Calculated properties

| Formula | Space group | System | experimental value | Functional | Remark | Result |
|---|---|---|---|---|---|---|
| ordered InP0.5Sb0.5 | #156 | - | - | DFT (PBEsol) | - | average DOS within approximately ±0.2 eV of the Fermi level 0.052 states/eV per atom; polycrystalline shear modulus in the Voigt-Reuss-Hill approximation 23.09 GPa; E_VRH 60.53 GPa; elastic stiffness coefficient c11 84.77 GPa; elastic stiffness coefficient c12 40.60 GPa; elastic stiffness coefficient c13 30.81 GPa |
| Ge1 N8 Si4 Zr1 | #6 | - | - | PBE0@PBE | - | calculated band-gap energy 4.71 eV |
| rhombohedral bismuth(III) telluride | - | - | hole mass = 0.21 m_e (300 K) | r2SCAN+D4 | - | mh* (harmonic average over directions) 0.188 mₑ |
| chalcopyrite copper indium selenide(110) | - | 10.2 Å film | - | DFT (PBEsol) | - | avg. NN distance rNN 2.411 Å; film thickness t from the outermost nuclear positions 8.683 Å; minimum interatomic distance 2.304 Å |
| S2 Se4 Sn2 V1 | #12 | freestanding sheet, 1 layer | - | PET-OMat-S (machine-learned potential) | doubtful: it includes the strain energy of another functional's geometry | formation energy from the elements -0.42 eV atom⁻¹ |
| W2Mo | P-3m1 | (10-10) surface, 15.4 Å film | - | PW91 | - | work function φ 4.36 eV |
| B1 In1 Sc3 | #166 | - | - | DFT (r2SCAN) | doubtful | average DOS within approximately ±0.4 eV of the Fermi level 0.711 states/eV per atom |
| Sn4S5Te2Se | Cm | - | - | DFT (PBE) | - | average DOS within approximately ±0.4 eV of the Fermi level 0.187 states/eV per atom |
| ordered In0.5GaAl0.5O3 | #146 | germanium substitutional on aluminum (GeAl), 1 in 4 | - | PBEsol+D3 | doubtful: it includes the strain energy of another functional's geometry | substitution energy 4.92 eV |
| Si2CGe | P3m1 | (11-20) surface, 6.8 Å film | - | DFT (PBE) | - | E_vac − E_CBM 4.41 eV |
| Co1 Os1 Sb4(110) | #10 | 5.6 Å film | - | DFT (PBE) | - | average DOS within approximately ±0.2 eV of the Fermi level 0.354 states/eV per atom |
| ordered Ba0.5Sr0.5ZrO3 | #25 | - | - | DFT (PBEsol) | - | calculated density 5.806 g/cm^3; avg. NN distance rNN 2.207 Å; length of lattice vector a 4.153 Å; b-axis lattice constant 5.878 Å; cell parameter along the c axis 5.897 Å; avg. distance from Zr to its 6 NNs 2.081 Å |
| C1 Si3 | #156 | aluminum substitutional on carbon (AlC) (site 1 of 2), 1 in 8 | - | DFT (LDA) | doubtful: it includes the strain energy of another functional's geometry | substitution energy 1.50 eV |
| Al3 Ru2 | - | film, in (001) orientation,, about 7 Å thick, with Co for the outermost Al | - | DFT (PBE) | - | average DOS within approximately ±0.2 eV of the Fermi level 1.497 states/eV per atom; spin polarisation near the Fermi level -31.05 %; largest local magnetic moment (spin contribution) 2.148 μB |
| GeSi4C5 | I-4 | In substituting for Ge, 1 in 4 | - | PET-OMAD-S (machine-learned potential) | - | substitution energy 2.27 eV |
| diamond cubic elemental silicon(001) | #227 | 21.8 Å film, hydrogen-capped | - | DFT (PBEsol) | - | E_vac − E_CBM 4.07 eV |
| rhombohedral antimony(III) iodide | - | lead substitutional on antimony (PbSb), 1 in 8 | - | DFT (LDA) | doubtful: it includes the strain energy of another functional's geometry | substitution energy 0.09 eV |
| zinc tin trioxide | #12 | - | ZnSnO3 (phase not stated): band gap = 3.5 eV (1e+20 carriers per cm³) | DFT (PBE) | - | calculated band-gap energy 0.43 eV |
| C3 Ta1 W2 | #187 | - | - | PET-OMat-S (machine-learned potential) | without LO-TO splitting | ω_max(Γ) 704 cm-1 |
| Mg1 S3 Zn2 | #160 | copper substitutional on zinc (CuZn) (site 1 of 2), 1 in 8 | - | DFT (PBEsol) | - | length of lattice vector a 3.823 Å; cell parameter along the c axis 28.48 Å; average distance from the impurity site to the 4 nearest atoms 2.290 Å; relative variation of the volume per atom -1.029 % |
| w-boron nitride(10-10) | - | 6.6 Å film | BN (cubic, F-43m): electron affinity = -0.3 eV | DFT (PBEsol) | - | E_vac − E_CBM 1.28 eV |
| Ge5Si | I-4m2 | As substituting for Si, 1 in 5 | - | DFT (PBE) | doubtful | substitution energy 0.34 eV |
| Sb2 Sn1 Te4 | - | phosphorus substitutional on tellurium (PTe) (6-fold site) in a sheet, 25% P | - | TPSS | - | work function φ 4.87 eV |
| Co2 Ge2 La1(101) | #139 | 3.8 Å film | - | DFT (PBE) | - | work function φ 4.21 eV |
| Bi1 Sb5 Se9 | - | freestanding sheet | - | DFT (PBEsol) | doubtful: the cell and its end members may not have kept one structure | mixing enthalpy ΔH_mix with respect to Sb2Se3 and Bi2Se3 in the same 2D structure -0.326 meV per atom |
| ordered W0.75Mo0.25SeS | #6 | - | - | PBE+D3(BJ) | - | avg. distance from S to its 3 NNs 2.408 Å |
| tungsten silicide | - | film, in (110) orientation,, about 11 Å thick, with Nb for the outermost W | - | DFT (PBE) | - | average DOS within approximately ±0.2 eV of the Fermi level 0.421 states/eV per atom |
| ordered In0.2Al0.8P0.6As0.4(11-20) | #160 | 8.0 Å film | - | DFT (PBE) | - | E_vac − E_CBM 4.16 eV |
| CdSe | - | (110) film, about 8 Å thick, with Te for the outermost Se | - | DFT (PBEsol) | - | calculated band-gap energy 0.00 eV |
| Cu2WS2Se2 | Fmm2 | - | - | rev-vdW-DF2 | doubtful: it includes the strain energy of another functional's geometry | formation energy from the elements -0.40 eV atom⁻¹ |
| AlGa2P2As | Imm2 | - | - | HSE06@PBE | - | calculated band-gap energy 2.16 eV |
| Fe1 Ni1(10-10) | #166 | 5.8 Å film | - | DFT (LDA) | - | work function φ 4.61 eV |